Computed values

We ran HSE06 on r²SCAN+rVV10 geometries on phosphorus-substituted Al<sub>0.67</sub>Sc<sub>0.33</sub>N in the wurtzite structure at an anion-site concentration of 2.08% (zero stress, one Al<sub>32</sub>Sc<sub>16</sub>PN<sub>47</sub> SQS supercell, best unconstrained minimum-energy path found for switching 48 f.u.) (remark: not checked against measurements) and found that its polarization switching barrier is 55.3 meV per formula unit.
We ran HSE06 on r²SCAN+rVV10 geometries on polar orthorhombic (Pca21) ZrO2 with Se on 3.12% of the anion sites (stress-free, Zr32O62Se2 cell, uniform polarization reversal with oxygen crossing the cation planes, through Pbcm) (remark: not checked against measurements) and found that its polarization switching barrier is 98.6 meV per formula unit.
We ran DFT (r2SCAN) on polar orthorhombic (Pca21) ZrO2 with Y on 12.5% of the cation sites and W on 6.25% of the cation sites (stress-free, one quasi-random Zr26Y4W2O64 cell, lowest unconstrained path found for polarization reversal in 32 formula units) (remark: not checked against measurements; the path passes a structure below both polar states) and found that its polarization switching barrier is 7.8 meV per formula unit.
When layer-ordered wurtzite AlN with dopants filling adjoining basal planes in succession (Mg on 12.5% and Zr on 12.5% of all cation sites) (unstressed, Al<sub>36</sub>Mg<sub>6</sub>Zr<sub>6</sub>N<sub>48</sub> simulation cell, polarization switching of 48 f.u. along the lowest unconstrained path identified) is calculated with DFT (r2SCAN) (remark: not checked against measurements), the polarization switching barrier is 68.3 meV per formula unit.
We ran DFT (PBEsol) on wurtzite ZnO doped with 25% Be on the cation sites ((0001) thin film, in-plane biaxial strain -2%, one Zn<sub>36</sub>Be<sub>12</sub>O<sub>48</sub> quasirandom supercell, homogeneous ferroelectric switching along the path through the planar h-BN-like configuration) (remark: not checked against measurements) and found that its polarization switching barrier is 275.9 meV per formula unit, its ΔE(reversed − initial), same dopant site occupancy is -3.3 meV per formula unit and its c-axis spontaneous polarization, half the polarization change on switching is 100.9 μC/cm2.
We ran DFT (LDA) on wurtzite-type GaN with zinc substituted on 8.33% and hafnium on 8.33% of the cation sites ((0001) layer, +2% biaxial strain, one quasi-random Ga<sub>40</sub>Zn<sub>4</sub>Hf<sub>4</sub>N<sub>48</sub> structure, lowest polarization-inversion path found with no constraint on the path, 48 formula units) (remark: not checked against measurements; a harder search found a lower structure) and found that its polarization switching barrier is 99.6 meV per formula unit.
When wurtzite-type Al<sub>0.67</sub>Sc<sub>0.33</sub>N with zinc substituted on 8.33% and hafnium on 8.33% of the cation sites (zero stress, one Al<sub>24</sub>Sc<sub>16</sub>Hf<sub>4</sub>Zn<sub>4</sub>N<sub>48</sub> SQS supercell, best unconstrained minimum-energy path found for switching 48 f.u.) is calculated with r²SCAN+rVV10 (remark: not checked against measurements), the polarization switching barrier is 38.4 meV per formula unit.
We ran DFT (PBEsol) on FE o-phase HfO<sub>2</sub> (Pca2_1) containing clusters of adjacent substitutional Y atoms (12.5% of cations) and compensating O vacancies (3.12% of O sites) (homogeneous switching, Pca2_1 → Pbcm → Pca2_1 with O crossing the cation planes, stress-free Hf<sub>28</sub>Y<sub>4</sub>O<sub>62</sub> cell) (remark: not checked against measurements) and found that its polarization switching barrier is 175.5 meV per formula unit, its ΔE(reversed − initial), same dopant site occupancy is 11.9 meV per formula unit and its c-axis spontaneous polarization, half the polarization change on switching is 70.9 μC/cm2.
We ran HSE06 on r²SCAN+rVV10 geometries on polar orthorhombic (Pca21) ZrO2 with Ce on 12.5% of the cation sites ((111) film at -2% biaxial strain, one quasi-random Zr28Ce4O64 cell, lowest unconstrained path found for polarization reversal in 32 formula units) (remark: not checked against measurements) and found that its polarization switching barrier is 8.1 meV per formula unit.
We ran HSE06 on r²SCAN+rVV10 geometries on Hf<sub>0.5</sub>Zr<sub>0.5</sub>O<sub>2</sub>:(Ca,Ta) in the polar Pca2₁ phase, on 3.12% and 6.25% of cation sites respectively (stress-free cell, one SQS of composition Zr<sub>15</sub>Hf<sub>14</sub>Ta<sub>2</sub>CaO<sub>64</sub>, uniform +P to -P reversal, polar ↔ spacer layers) (remark: not checked against measurements; may be too low, as this method's own top may lie elsewhere; another path to the same state is lower) and found that its polarization switching barrier is 45.3 meV per formula unit.
When wurtzite-type GaN with calcium substituted on 8.33% and titanium on 8.33% of the cation sites ((0001) layer, -2% biaxial strain, one quasi-random Ga<sub>40</sub>Ca<sub>4</sub>Ti<sub>4</sub>N<sub>48</sub> structure, lowest polarization-inversion path found with no constraint on the path, 48 formula units) is calculated with DFT (LDA) (remark: not checked against measurements), the polarization switching barrier is 101.4 meV per formula unit.
We ran HSE06 on r²SCAN+rVV10 geometries on wurtzite AlN with Zn on 8.33% of the cation sites and Zr on 8.33% of the cation sites ((0001) film at -1% biaxial strain, one quasi-random Al40Zn4Zr4N48 cell, lowest unconstrained path found for polarization reversal in 48 formula units) (remark: not checked against measurements) and found that its polarization switching barrier is 83.1 meV per formula unit.